First-principles data

Task: estimate the RPBE//r2SCAN+rVV10 result for p-toluidine adsorbed on clean Ru(0001) (surface cell area 1.01 nm²) (remark: not checked against measurements).
Answer: molecular ΔE_ads (negative for binding) -0.76 eV

Q: What does r2SCAN+rVV10 give for hexanethiol adsorbed on methylated amorphous SiO2 (a model of SiOCH), with 2.8 Si-CH3 and 1.4 OH per nm² (1.45 nm² cell) (remark: not checked against measurements; one patch of a glass that a learned potential made; the slab may have a lower form)?
A: The molecular ΔE_ads (negative for binding) is -0.87 eV.

Q: What does HSE06-D3(BJ)//r2SCAN+rVV10 give for MoCl5 adsorbed on a full inhibitor layer of phenol (bound by phenol + OH* → C6H5O* + H2O; 3.6 per nm²) on amorphous Al₂O₃ with 7.2 OH per 100 Å² of surface (surface cell area 1.11 nm²) (remark: not checked against measurements; one patch of a glass that a learned potential made; the slab has a lower form)?
A: The molecular ΔE_ads (negative for binding) is -0.77 eV.

Task: estimate the rev-vdW-DF2//r2SCAN+rVV10 result for tetrakis(dimethylamido)hafnium adsorbed on a full inhibitor layer of CF3COOH (bound by CF3COOH + NH2* → C2O2F3* + NH3; 3.4 per nm²) on a-Si₃N₄ surface bearing 4.3 NH₂ groups and 4.3 NH groups per nm² (surface cell area 1.16 nm²) (remark: not checked against measurements; one patch of a glass that a learned potential made; the slab has a lower form).
Answer: molecular ΔE_ads (negative for binding) -0.62 eV

Task: estimate the rev-vdW-DF2//r2SCAN+rVV10 result for MoF6 adsorbed on amorphous HfO₂ with 6.7 OH per 100 Å² of surface (surface cell area 1.19 nm²) (remark: not checked against measurements; includes a rearrangement of the surface; one patch of a glass that a learned potential made).
Answer: molecular ΔE_ads (negative for binding) -2.10 eV

Q: What does rev-vdW-DF2//r2SCAN+rVV10 give for trimethylaluminium adsorbed on clean Mo(110) (surface cell area 1.12 nm²) (remark: this method missed its lab check on desorption; a lower, reacted state exists)?
A: The molecular ΔE_ads (negative for binding) is -1.85 eV.

Task: estimate the r2SCAN+rVV10 result for bis(diethylamino)silane adsorbed on a full inhibitor layer of aniline (bound by aniline → C6H6N* + ½ H2; 2.0 per nm²) on bare W(110) (1.48 nm² cell) (remark: not checked against measurements).
Answer: molecular ΔE_ads (negative for binding) -2.21 eV

Task: estimate the optB88-vdW//r2SCAN+rVV10 result for HfCl4 adsorbed on a full inhibitor layer of ethanethiol (bound by EtSH → C2H5S* + ½ H2; 6.1 per nm²) on clean Cu(111) (surface cell area 1.48 nm²) (remark: not checked against measurements).
Answer: molecular ΔE_ads (negative for binding) -0.42 eV

Q: What does rev-vdW-DF2//r2SCAN+rVV10 give for RuO4 adsorbed on amorphous Ta2O5 with 4.7 OH per nm² (1.27 nm² cell) (remark: not checked against measurements; one patch of a glass that a learned potential made; the slab has a lower form)?
A: The molecular ΔE_ads (negative for binding) is -0.52 eV.